clean Mo(110) surface, reaction ZnEt2 → ZnEt* + Et* (ZnEt2 = diethylzinc) at a full inhibitor layer of butanethiol (bound by BuSH → C4H9S* + ½ H2; 5.9 per nm²), less one molecule per cell,, A = 1.54 nm² per cell by r²SCAN+rVV10 → Bader charge of the reacting Zn atom at the transition state 0.40 e, Bader charge of the reacting C atom at the transition state -0.36 e